Calculated properties

r2SCAN+rVV10 gives the (010) surface of InI (Cmcm) an adsorption energy of whole CH4 in the try's functional of -0.12 eV. DFT-r2SCAN predicts that the MnO₄V (011) surface (No. 15) has an adsorption energy of whole CH4 in the try's functional of -0.24 eV.